First-principles data

crystal & system & functional & remark & result \\
\hline
otherwise Cl-terminated Ge(001)-(2×1) & reaction SiCl4(g) → SiCl3* + Cl* (dissociative adsorption) at the two atoms of one dimer (bare Ge and bare Ge), 2.56 nm² cell & transition-state theory on HSE06-D3(BJ)//r²SCAN+rVV10 with a ωB97M-V cluster correction & r2SCAN+rVV10 missed its lab check on barriers & common logarithm of the barrier-crossing frequency per free site, in s⁻¹, from the gas at 1 Torr and 300 °C -2.4; common logarithm of the barrier-crossing frequency per free site, in s⁻¹, from the gas at 1 Torr and 400 °C -1.8; common logarithm of the barrier-crossing frequency per free site, in s⁻¹, from the gas at 1 Torr and 500 °C -1.4; log10 k (s⁻¹) for barrier crossing from the adsorbed state, 300 °C 2.5; log10 k (s⁻¹) for barrier crossing from the adsorbed state, 400 °C 3.9; log10 k (s⁻¹) for barrier crossing from the adsorbed state, 500 °C 5.0 \\
F-decorated α-quartz SiO2(0001), 9.7 F per nm² & etch step (*O)SiF3 + Cl2(g) → *OCl + SiClF3(g) (Cl2 breaking the last Si-O back bond; once the site has reacted with 1 HF), 1.44 nm² cell & transition-state theory on RPBE//r²SCAN+rVV10 & r2SCAN+rVV10 missed its lab check on barriers; a lower path may exist & log10 of the gas-surface reaction rate per open site in s⁻¹ at 1 Torr and 25 °C, gas phase as the initial state -47.4; log10 of the gas-surface reaction rate per open site in s⁻¹ at 1 Torr and 250 °C, gas phase as the initial state -26.2; log10 of the gas-surface reaction rate per open site in s⁻¹ at 1 Torr and 600 °C, gas phase as the initial state -14.8 \\
β-Si3N4(0001) surface with 6.0 NH2/nm² and 6.0 NH/nm² & reaction N-Ta(NH2)2(NMe2)2* + NH3 → N-Ta(NH2)3(NMe2)* + HNMe2 (co-reactant's ligand exchange; following N-H* + Ta(NMe2)5 → N-Ta(NMe2)4* + HNMe2 and then N-Ta(NMe2)4* + NH3 → N-Ta(NH2)(NMe2)3* + HNMe2 and then N-Ta(NH2)(NMe2)3* + NH3 → N-Ta(NH2)2(NMe2)2* + HNMe2; the grafted Ta is bonded to one NH of the surface), 1.50 nm² cell & transition-state theory on r²SCAN+rVV10 & this method missed its lab check on barriers & common logarithm of the reaction rate in s⁻¹ per open site under 1 Torr of reactant gas at 100 °C -2.8; common logarithm of the reaction rate in s⁻¹ per open site under 1 Torr of reactant gas at 200 °C -1.8; common logarithm of the reaction rate in s⁻¹ per open site under 1 Torr of reactant gas at 300 °C -1.2; common logarithm of the reaction rate in s⁻¹ per open site under 1 Torr of reactant gas at 400 °C -0.7; log10 k for the surface reaction of the adsorbed reactant (k in s⁻¹, 100 °C) 1.7; log10 k for the surface reaction of the adsorbed reactant (k in s⁻¹, 200 °C) 3.8 \\
clean (101) surface of anatase TiO2 & etch step NF3(g) → F (on 1 Ti) + F (on 2 Ti) + NF (on 1 O), which frees NOF, with the surface's Ti-O and Ti-O parted (NF3 breaking its N-F bond), 1.16 nm² cell & transition-state theory on r²SCAN+rVV10 & not checked against measurements & log10 of the gas-surface reaction rate per open site in s⁻¹ at 1 Torr and 25 °C, gas phase as the initial state -2.0; log10 of the gas-surface reaction rate per open site in s⁻¹ at 1 Torr and 250 °C, gas phase as the initial state -0.4; log10 of the gas-surface reaction rate per open site in s⁻¹ at 1 Torr and 600 °C, gas phase as the initial state 0.6; log10 k (k in s⁻¹) at 25 °C, starting from the adsorbed state 2.4; log10 k (k in s⁻¹) at 250 °C, starting from the adsorbed state 6.6; log10 k (k in s⁻¹) at 600 °C, starting from the adsorbed state 9.0 \\
(10-10) surface of AlN with one OH group on each outermost aluminum atom and one hydrogen atom on each outermost nitrogen atom & reaction O-H* + AlMe3 → O-AlMe2* + CH4 (first ligand exchange), 0.93 nm² cell & transition-state theory on rev-vdW-DF2//r²SCAN+rVV10 & r2SCAN+rVV10 missed its lab check on barriers & common logarithm of the reaction rate in s⁻¹ per open site under 1 Torr of reactant gas at 400 °C 4.0; log10 k for the surface reaction of the adsorbed reactant (k in s⁻¹, 100 °C) 5.1; log10 k for the surface reaction of the adsorbed reactant (k in s⁻¹, 200 °C) 6.7; log10 k for the surface reaction of the adsorbed reactant (k in s⁻¹, 300 °C) 7.8; log10 k for the surface reaction of the adsorbed reactant (k in s⁻¹, 400 °C) 8.5 \\
Si(100)-(2×1), with one H on each dimer atom & etch step (*Si)2(*SiH)Si(NH2) + HCl(g) → (*Si)2SiCl(NH2) + *SiH2 (HCl breaking the Si-Si dimer bond), 1.18 nm² cell & transition-state theory on HSE06-D3(BJ)//r²SCAN+rVV10 & r2SCAN+rVV10 missed its lab check on barriers; a higher saddle may lie on the way & log10 of the elementary-step rate per free surface site in s⁻¹ from the gas at p = 1 Torr and T = 25 °C -11.7; log10 of the elementary-step rate per free surface site in s⁻¹ from the gas at p = 1 Torr and T = 250 °C -5.6; log10 of the elementary-step rate per free surface site in s⁻¹ from the gas at p = 1 Torr and T = 600 °C -2.2 \\
H-passivated InN(000-1) & reaction Ga(CH3)3(g) + H* → Ga(CH3)2* + CH4(g) (exchange with a surface group; the molecule's C atom bonds to the surface group's H atom, and the rest of the molecule stays on the surface) at a surface N atom, H on three top atoms in four, 1.30 nm² cell & transition-state theory on HSE06-D3(BJ)//r²SCAN+rVV10 & not checked against measurements & common logarithm of the barrier-crossing frequency per free site, in s⁻¹, from the gas at 1 Torr and 550 °C 1.9; common logarithm of the barrier-crossing frequency per free site, in s⁻¹, from the gas at 1 Torr and 700 °C 1.7; log10 k (s⁻¹) for barrier crossing from the adsorbed state, 400 °C 1.8; log10 k (s⁻¹) for barrier crossing from the adsorbed state, 550 °C 4.0; log10 k (s⁻¹) for barrier crossing from the adsorbed state, 700 °C 5.5 \\